At the ωB97M-V//ωB97X-D3(BJ) level, Br atom loss from gaseous SiFBr2 to form SiFBr (remark: not checked against measurements) shows a bond dissociation energy at 0 K of 1.87 eV. At the r2SCAN on r2SCAN+rVV10 geometries level, a Mo atom (in Cl2HMoO2; bonded to 2 O, H and 2 Cl, and to Si of the surface) of reacted MoO2Cl2 (split into Cl2MoO (on H and Si) and O (on Si)) on H/Si(111) (1 ML, one H on each top Si) (θ = 0.87 nm⁻²) (remark: other products may be lower; less sure, as electrons probably drifted into a level that the hole pulls down) shows a Q_Bader of Mo (final state, incl. core-hole charge) of 1.61 e and a gain in QTAIM electron population of the adsorbate due to the core hole (exaggerates the charge transfer) of 0.54. At the r2SCAN-D4//ωB97X-D3(BJ) level, the bimolecular gas-phase abstraction step H + SiCl(CH3)3 → SiCl(CH2)(CH3)2 + H2 shows a H(products) − H(reactants) at 298 K of -21.1 kJ/mol. According to r2SCAN meta-GGA, Cl_O in a-InGaZnO4 (cooling rate 270 K/ps) (at E_F = E_CBM, against ½Cl2 and ½O2) (remark: a learned potential made the glass; not checked against measurements) has a standard deviation of the formation energy over sites, charge state +1 of 0.70 eV.